[transition-state theory on HSE06-D3(BJ)//r2SCAN+rVV10 with a CCSD(T) cluster correction] low-cristobalite SiO2(101) with 4.9 Si-H per square nanometre, etch step (*O)3SiH + H2O(g) → (*O)2SiH(OH) + *OH (H2O breaking the Si-O back bond), simulation box with 1.63 nm² in-plane area (remark: r2SCAN+rVV10 missed its lab check on barriers): log10 of the elementary-step rate per free surface site in s⁻¹ from the gas at p = 1 Torr and T = 25 °C = -21.7, log10 of the elementary-step rate per free surface site in s⁻¹ from the gas at p = 1 Torr and T = 250 °C = -11.4, log10 of the elementary-step rate per free surface site in s⁻¹ from the gas at p = 1 Torr and T = 600 °C = -5.9, log10(k/s⁻¹) for barrier crossing from the adsorbed state at 25 °C = -14.9, log10(k/s⁻¹) for barrier crossing from the adsorbed state at 250 °C = -3.7
[transition-state theory on HSE06-D3(BJ)//r2SCAN+rVV10] H-covered Ge(111) with one adatom bound to each topmost Ge, etch step (*Ge)GeBr3 + HCl(g) → *GeH + GeBr3Cl(g) (HCl breaking the last Ge-Ge back bond), simulation box with 1.25 nm² in-plane area (remark: r2SCAN+rVV10 missed its lab check on barriers; a barrierless path may exist): log10 of the elementary-step rate per free surface site in s⁻¹ from the gas at p = 1 Torr and T = 25 °C = -33.5, log10 of the elementary-step rate per free surface site in s⁻¹ from the gas at p = 1 Torr and T = 250 °C = -17.9, log10 of the elementary-step rate per free surface site in s⁻¹ from the gas at p = 1 Torr and T = 600 °C = -9.4, log10(k/s⁻¹) for barrier crossing from the adsorbed state at 25 °C = -28.9, log10(k/s⁻¹) for barrier crossing from the adsorbed state at 250 °C = -11.5, log10(k/s⁻¹) for barrier crossing from the adsorbed state at 600 °C = -2.2